DFT results

ZrMnSn in P63/mmc by DFT-r2SCAN → Zr magnetic moment -0.26 Bohr magnetons, Mn magnetic moment 3.74 Bohr magnetons
AgPu4O12 in P-1 by r2SCAN+U → Ag magnetic moment 0.05 Bohr magnetons
RbMnGaF6 in P312 by r2SCAN+U → Mn magnetic moment 4.28 Bohr magnetons
Y2CrCoSi2C in Cm by DFT-r2SCAN → Cr magnetic moment 1.24 Bohr magnetons, Co magnetic moment -0.43 Bohr magnetons, C magnetic moment -0.11 Bohr magnetons